DFT results

[hybrid DFT (HSE06)] stannite-type Ag₂ZnSnS₄, -1% isotropic strain within the (110) plane: computed energy gap = 1.38 eV
[TM] ordered Ta₅Mo₀.₅W₀.₅ (space group #12), (001) plane strained biaxially by +1.5%, remaining dimensions unchanged: computed energy gap = 0.00 eV
[HSEsol] Ca₃GaO (space group #221), +0.8% isotropic strain within the (001) plane: computed energy gap = 0.00 eV
[TASK] Mg3Cd2O5 (space group I4/mmm), on the lattice of Mg3Zn2O5: computed energy gap = 2.28 eV
[WC] Ti₂Ag (space group #139): computed energy gap = 0.00 eV
[HSE12] InGaPSb (space group Pmm2), +1% biaxial strain in the (100) plane: computed energy gap = 0.42 eV
[HSE12] AgCdGaSe3 (space group Cm), on the lattice of AgCdInSe3: computed energy gap = 1.02 eV
[HSE12s] LaTiC (space group Pmmn): computed energy gap = 0.00 eV
[vdW-DF2] Ru2RhNiAl4 (space group Pmm2): computed energy gap = 0.00 eV
[evGW0@r2SCAN] beta-Ga₂O₃ (space group #12), -1% strain applied along the [010] axis: computed energy gap = 4.76 eV [measured: unstrained Ga2O3 (C2/m): band gap = 4.9 eV (direct)]
[optB88-vdW] NiAuIn (space group #216): computed energy gap = 0.00 eV
[optB88-vdW] AsSCl (space group #11): computed energy gap = 1.20 eV
[WC] InAl2P3 (space group Imm2), +2.4% biaxial strain in the (001) plane, other dimensions held: computed energy gap = 1.47 eV
[hybrid DFT (HSE06)] Fr₂CdH₄ (space group #139), strained +5.4% in shear between [001] and [110]: computed energy gap = 2.28 eV
[hybrid DFT (HSE06)] ordered In₁.₅Al₀.₅O₃ (space group #187), +1.6% strain applied along the [112̄0] axis: computed energy gap = 2.75 eV
[WC] InAgCu₂Sn₈ (space group #139): computed energy gap = 0.00 eV
[DFT (r2SCAN)] AuAgCl₆ (space group #149), strained +1.12% in shear between [0001] and [11̄00]: computed energy gap = 0.23 eV
[DFT (r2SCAN)] Ti₂PtS₄Se₂ (space group #12), lattice fixed to that of Sn₂PtS₄Se₂: computed energy gap = 0.28 eV
[HISS+SOC] ZnIn6SiN8 (space group P-42m): computed energy gap = 1.61 eV
[hybrid DFT (HSE06)] SrHg₂ (space group #65): computed energy gap = 0.00 eV
[DFT (r2SCAN)] BeZnGe₂N₄ (space group #82), at 1.5 GPa: computed energy gap = 2.95 eV
[DFT (r2SCAN)] tetragonal CaWO₄, +2% strain applied along the [001] axis: computed energy gap = 4.62 eV
[DFT (PBEsol)] PdRhCo₃ (space group #65): computed energy gap = 0.00 eV
[hybrid DFT (HSE06)] LaHfNi2Ge2 (space group P-3m1), on the lattice of LaTiNi2Ge2: computed energy gap = 0.00 eV